DFT results

cubic SnSc$_3$B [No. 221], relaxed using the r2SCAN functional / r2SCAN + Boltzmann transport with a constant mean free path (remark: not checked against measurements) / three-axis-averaged transverse orbital Δρ/ρ(0) at Bℓ = 100 T nm (ℓ the mean free path) 7.6 % / three-axis-averaged transverse orbital Δρ/ρ(0) at Bℓ = 1000 T nm (ℓ the mean free path) 160 % / orbital LMR at B × MFP = 100 T nm (mean of three axes) 4.2 % / orbital LMR at B × MFP = 1000 T nm (mean of three axes) 43 %
BSG (Si$_{30}$B$_8$O$_{72}$, B:Si = 4:15), reaction B-O + NH3 → B-NH2 + H-O of one molecule with one B-O bond, one typical site, d(B–O) = 1.36 Å, ∠B–O–Si = 145°, attacked B coordination 3 O, leaving O coordination 1 B + 1 Si / r2SCAN on r2SCAN+rVV10 geometries (remark: barely checked against measurements; the glass is a bond-switching model; probably about 0.2 eV too low, to judge by coupled cluster on molecules) / ΔE‡ (relative to the separated gas molecule and glass) 1.01 eV
the aqueous cleavage of the Si-Br bond of SiH2(SiH3)-Br (a cluster model of silicon after a halogen's etch) by OH⁻, 3 further explicit waters, etchant at 1 mol/L, direct path with no adduct / ωB97M-V/SMD//B3LYP-D4 (remark: this method missed its lab check; no saddle was found, so a constrained structure stands in for it) / Gibbs free energy of the transition state (Si–O formation, Si–Br cleavage and H transfer) relative to the separated reactants at 25 °C 31.1 kJ mol⁻¹
F on O's site in amorphous In-Ga-Zn oxide (In:Ga:Zn = 1:1:4), at an O site originally bonded to Ga at 1.82 Å, Zn at 1.90 Å, Zn at 1.94 Å, Fermi level at the conduction band minimum, against ½F2 and ½O2 / HISS (remark: a learned potential made the glass; not checked against measurements; one site in one model) / formation energy at charge +1 -0.10 eV / formation energy at charge -1 0.10 eV
carbon-depositing step COH* → OH* + C* on silicon-terminated TaSi$_2$(10-12) / rev-vdW-DF2 (remark: this method missed its lab check) / E$_{TS}$ − E$_{IS}$, with the adsorbed reactant as initial state 0.66 eV
Ir(111) with one fcc-bound O atom per four top-layer Ir atoms (2×2 periodicity), O atom (bonded to O, and to Ir of the surface) of intact adsorbed O2, surface coverage 0.98 nm⁻² / PBEsol ΔSCF on r2SCAN+rVV10 geometries (remark: not checked against measurements) / O 1s CLS relative to O coordinated to 2 H in an isolated H$_2$O molecule, with the pre-adsorption surface work function added -3.27 eV
Ti_6 on ML 1T-HfS$_2$, adsorbed without reacting with the surface / HSE06+D3(BJ)//r2SCAN+rVV10 (remark: the same calculation in r2SCAN+rVV10 missed its lab check; the program warned about an electronic state; its magnetic state differs between methods) / energy of the heaped or upright form less the flat-lying form 0.23 eV
diamond cubic Si [No. 227], substitutional zinc dopant paired with a substitutional arsenic dopant, charge 0, spin 1/2, about Cs symmetry, nucleus: Si with 4 Si at 2.35 to 2.36 Å, 3.81 Å from the atom with the most spin, mean of 2 alike, the lower in isotropic coupling's size of 2 such / DD-PBE0 on HSE06 geometries / ∫(ρ↑ − ρ↓) dV over the atom's Voronoi cell 0.015 electrons
Sr substituting for Hf at the 180° domain wall on (100) in ferroelectric orthorhombic (Pca2_1) HfO$_2$, unflipped tetragonal distortion, zero polar-layer shift across the wall, q = -2, defect at x = 0, y = 0, z = 0 of the nonpolar parent cell, areal density 1/(51 Å²) on the wall, wall migration with oxygen remaining in the same tetrahedral hole / r2SCAN+rVV10 (remark: not checked against measurements; depends on the cell's width) / barrier to domain-wall motion in the defect-free reference, same wall area 0.308 eV
amorphous HfO2 with 6.7 OH per nm², reaction C11H19O2* + H* → Hthd at a full inhibitor layer of 2,2,6,6-tetramethyl-3,5-heptanedione (enol) (bound by Hthd + OH* → C11H19O2* + H2O; 1.7 per nm²), 1.19 nm² cell / optB88-vdW//r2SCAN+rVV10 (remark: r2SCAN+rVV10 missed its lab check on layers' densities and losses; one patch of a glass that a learned potential made) / barrier height 1.20 eV / energy of reaction to the adsorbed products 0.95 eV / reaction energy to the separated products 2.26 eV / by-product desorption energy 1.31 eV
gas-phase reaction MoCl5 + cyclo[OSiH2OSiH2OSiH2OSiH2] → Mo(OSiH2OSiH2OSiH2OSiH2Cl)Cl4, second reactant: a molecular model of a siloxane ring of four Si; surface modeled: silica / transition-state theory with Eckart tunneling on PBE0-D3(BJ)//ωB97X-D3(BJ) (remark: not checked against measurements) / log10 k at 100 °C (high-pressure limit, k in cm³ molecule⁻¹ s⁻¹) -23.1 / log10 k at 200 °C (high-pressure limit, k in cm³ molecule⁻¹ s⁻¹) -21.7 / log10 k at 300 °C (high-pressure limit, k in cm³ molecule⁻¹ s⁻¹) -20.7 / log10 k at 400 °C (high-pressure limit, k in cm³ molecule⁻¹ s⁻¹) -20.0
interstitial Cl in amorphous In-Ga oxide (In:Ga = 3:1), at a site where it rests at charge -1 as a chloride ion, with Cl bonded to In at 2.63 Å, In at 2.72 Å, In at 2.84 Å, Fermi level at the conduction band minimum, against ½Cl2 / hybrid DFT (HSE06) (remark: a learned potential made the glass; not checked against measurements; one site in one model) / formation energy at charge -1 0.11 eV
Mg_Al in Al$_3$Ta(110) (Al termination, depth 4.0 Å) / RPBE on rescaled rev-vdW-DF2 geometries (remark: the same calculation in rev-vdW-DF2 missed its lab check on pure metals) / Mg_Al defect formation energy with chemical potentials from solid Mg and solid Al 0.95 eV
wurtzite GaN with 50% Gd on the cation sublattice, σ = 0, single SQS configuration, Ga$_{24}$Gd$_{24}$N$_{48}$ / DFT (PBEsol) (remark: the same calculation in r2SCAN+rVV10 missed its lab check) / ε$_∞$,⊥ 6.99 / ε$_∞$,∥ 7.15
wurtzite Al$_{0.67}$Sc$_{0.33}$N with 16.7% La on the cation sublattice, (0001)-oriented film at +1% biaxial strain, single Al$_{24}$Sc$_{16}$La$_8$N$_{48}$ special quasirandom structure, monodomain / r2SCAN+rVV10 (remark: not checked against measurements) / second-order elastic constant C11 205 GPa / second-order elastic constant C12 122 GPa / second-order elastic constant C13 113 GPa / second-order elastic constant C33 188 GPa / second-order elastic constant C44 76 GPa
amorphous indium gallium zinc oxide with an atomic ratio of In:Ga:Zn = 2:1:3, O atom (bonded to 2 In and 2 Zn at 1.94 to 2.32 Å) (the higher in coupling of 2 such), quenched, defect-free, sample ID 2 / LAK on r2SCAN geometries (remark: such values missed their lab check; a learned potential made the glass) / NQCC C_Q for ¹⁷O -1.25 MHz
amorphous indium gallium zinc oxide with an atomic ratio of In:Ga:Zn = 2:1:1, O atom (bonded to 3 In and 1 Zn; 2.69 Å from the defect) at interstitial H (charge -1; as H on metal; nearest metals Zn at 1.7 Å, Zn at 1.7 Å, In at 2.5 Å, Ga at 3.0 Å and Zn at 3.2 Å) / DFT (r2SCAN) (remark: not checked against measurements; a learned potential made the glass; usually not the lowest form at this charge; without the cell's charged background, about 0.2 eV higher per unit of positive charge; with the core hole its sign may differ) / initial-state chemical shift of the O 1s binding energy from its mean in the defect-free film -0.17 eV / initial-state ΔBE(O 1s) vs. the same atom without the defect -0.19 eV
the gas-phase dissociative electron attachment e⁻ + ScCl3 → ScCl2 + Cl⁻ / ωB97M-V//ωB97X-D3(BJ) (remark: not checked against measurements; unsure, as CCSD(T) disagrees) / thermochemical onset at 0 K 1.51 eV
reduced-density amorphous InGaZnO$_4$ (ρ = 5.53 g cm⁻³), nearest metal to an H on metal at an O vacancy holding two H (charge +2) / HSE06 on r2SCAN geometries (remark: such values missed their lab check; a learned potential made the glass; some sites include a lasting rearrangement of the glass) / average magnitude of C_Q(⁷¹Ga) over 4 such Ga sites 12.8 MHz / lowest gallium-71 quadrupolar coupling magnitude C_Q across 4 sites where the atom is gallium 7.9 MHz / max abs(C_Q) of ⁷¹Ga for 4 sites with Ga as that atom 16.2 MHz / 1σ spread in the absolute ⁷¹Ga quadrupole coupling constant C_Q across 4 sites where the atom is Ga 3.5 MHz
dried a-SiO$_2$ with strained, exposed Si atoms and 1.4 free OH groups per nm², Cl atom (bonded to Al; one of 3 alike) of intact adsorbed AlCl3, surface coverage 0.69 nm⁻² / r2SCAN on r2SCAN+rVV10 geometries (remark: one small patch, and a learned potential made the glass; the surface is metastable, as it has a lower form; at best metastable, as a reacted form is lower) / ground-state Bader charge of Cl -0.80 e / Q$_{Bader}$ of Cl (final state, incl. core-hole charge) 0.02 e / change in adsorbate Bader electron population from the ground state to the core-hole state (overestimates electron transfer) 0.07 / peak-to-peak variation of the initial-state chlorine 2p3/2 shift among like atoms 0.23 eV
CO* → C* + O* on CO-precovered Ru(0001) (5.9 CO/nm²), in-plane cell area 1.02 nm² / rev-vdW-DF2 (remark: this method missed its lab check on clean surfaces' barriers; any barrier to entering the layer is left out) / transition-state energy relative to the gas-phase reactant 0.12 eV
BMe3 adsorbed on bare α-Al2O3(0001), molecular adsorption, coverage 0.73 nm⁻² / HSE06-D3//r2SCAN+rVV10 (remark: not checked against measurements) / E$_{ad}$ (negative values indicate attraction to the surface) -0.97 eV
gas-phase dissociation SbH2Et → SbHEt + H / PBE0-D3(BJ)//ωB97X-D3(BJ) (remark: not checked against measurements) / dissociation energy at 0 K 2.73 eV
V2N [P-31m], Ru on V's site / RPBE on r2SCAN geometries (remark: not checked against measurements) / solution energy of Ru relative to bulk Ru and bulk V 1.95 eV